First-principles data

LDA predicts that the (0 0 1) surface plane of GaAl2As3 (space group #71) (16.8 Å film) has an E_vac − E_F of 4.7 eV.